First-principles data

atomistic model 2 of SiO2 on the (111) surface of silicon, Si atom (bonded to 1 O at 1.55 Å and 3 Si at 2.36 to 2.41 Å; 1.5 Å from the defect's centre; 0.7 Å into the Si from the interface) at an O dangling bond (backed by one Si) (charge -1; 0.8 Å into the amorphous SiO2 from the interface) in a stack; r2SCAN ΔSCF on HSE06 geometries (remark: atoms' shifts narrowly missed their lab check; one small model of the interface; the frozen core made Si's shifts 12% too large in test molecules); XPS binding-energy shift of Si 2p from the same atom's defect-free value: -1.46 eV
SiO2/4H-SiC (polar faces), Si atom (bonded to 3 C at 1.90 to 1.91 Å and 1 Si at 2.59 Å; 2.8 Å from the defect's centre; 0.5 Å into the 4H-SiC from the interface at the Si face (0001) of 4H-SiC) at an O vacancy with added 2 H (charge +2; 1.2 Å into the amorphous SiO2 from the interface at the Si face (0001) of 4H-SiC) in a stack; r2SCAN ΔSCF on HSE06 geometries (remark: atoms' shifts narrowly missed their lab check; one small model of the interface; the passivant doesn't stay bonded at the defect; the frozen core made Si's shifts 12% too large in test molecules); Si 2p CLS vs. the mean BE inside defect-free 4H-SiC: 1.20 eV
m-HfO2(001) on a-SiO2, Si atom (bonded to 3 O at 1.60 to 1.63 Å and 1 Si at 2.37 Å; 1.3 Å from the defect's centre; 4.0 Å into the amorphous SiO2 from the interface) at an O vacancy (charge 0; 4.6 Å into the amorphous SiO2 from the interface) in a stack; PBEsol ΔSCF on HSE06 geometries (remark: atoms' shifts narrowly missed their lab check; one small model of the interface; the frozen core made Si's shifts 12% too large in test molecules); XPS binding-energy shift of Si 2p from the same atom's defect-free value: -0.69 eV; Si 2p initial-state shift referenced to the same atom without the defect: -0.29 eV; final-state (screening) contribution to the Si 2p binding energy shift relative to the same atom in the defect-free structure: -0.40 eV
SiO2/strained-Si0.75Ge0.25(110) (in-plane lattice constant of Si), Si atom (bonded to 3 Si at 2.33 to 2.35 Å; 0.0 Å from the defect's centre; 0.5 Å into the Si0.75Ge0.25 from the interface) at a Si dangling bond (backed by three Si, a centre of the Pb family) (charge -1; 0.5 Å into the Si0.75Ge0.25 from the interface) in a stack; r2SCAN ΔSCF on HSE06 geometries (remark: atoms' shifts narrowly missed their lab check; one small model of the interface; the frozen core made Si's shifts 12% too large in test molecules); Si 2p XPS peak shift towards higher binding energy from the mean peak position inside defect-free Si0.75Ge0.25: -1.68 eV
4H-SiC in P63mc, Al on Si's site next to interstitial C, 4H polytype, charge +3, on the Si site with 4 C at 1.88 to 1.89 Å, atom: Si with 3 C at 1.81 to 1.86 Å, 2.7 Å from the defect; HSE06 ΔSCF on r2SCAN geometries (remark: such values missed their lab check; the frozen core may make Si's shifts 10 to 20% too large); silicon 2p core-electron binding energy minus its value at the same site in the defect-free lattice: 2.14 eV; Si 2p BE shift referenced to the mean over Si sites in the pristine host: 2.16 eV
amorphous SiO2 with an orthorhombic Hf0.5Zr0.5O2(100) overlayer, Si atom (bonded to 3 O at 1.63 to 1.70 Å and 1 Si at 2.40 Å; 1.3 Å from the defect's centre; 0.7 Å into the amorphous SiO2 from the interface) at an O vacancy (charge 0; 1.9 Å into the amorphous SiO2 from the interface) in a stack; r2SCAN ΔSCF on HSE06 geometries (remark: atoms' shifts narrowly missed their lab check; one small model of the interface; the alloy is an ordered stand-in; the frozen core made Si's shifts 12% too large in test molecules); XPS binding-energy shift of Si 2p from the same atom's defect-free value: -0.53 eV